When a Ga atom (neighbours O at 1.91, 1.91, 1.92 and 1.99 Å; H at 1.64 Å; nearest metal Ga at 2.75 Å; 1.64 Å from the defect) at an O vacancy with one H 2.6 Å away (charge -1; as H on metal; the missing O was bonded to 4 Ga; the metals nearest to the vacant site are Ga at 1.5 Å, Ga at 1.8 Å, Ga at 2.3 Å, Ga at 2.3 Å and Ga at 3.3 Å) in Ga2O3 (amorphous) is calculated with r2SCAN ΔSCF (remark: not checked against measurements; a learned potential made the glass; metals trap two of the electrons; without the cell's charged background, about 0.2 eV higher per unit of positive charge), the core-level Ga 2p binding-energy shift (relative to its element's mean in the defect-free film) is -0.27 eV.